Calculated properties

| crystal | space group | functional | result |
|---|---|---|---|
| In₂PaBr₄Cl₂ | C2/m | r²SCAN+rVV10 | conduction-band density-of-states effective mass 5.0 m_e; CB effective density of states at 300 K 2.8e+20 cm^-3; energy separation to the next conduction band of the same spin 0.02 eV; energy separation to the opposite-spin conduction band minimum 0.40 eV; density of states effective mass of holes 14 m_e; valence band effective density of states N_v at 300 K 1.3e+21 cm^-3 |
| In₂ZrI₆ | R3̄ | r²SCAN+rVV10 | conduction-band density-of-states effective mass 4.0 m_e; CB effective density of states at 300 K 2e+20 cm^-3; energy of the next conduction band above the lowest one 0.00 eV; m_h* 0.87 m_e; density of states effective mass of holes 4.7 m_e; valence band effective density of states N_v at 300 K 2.5e+20 cm^-3 |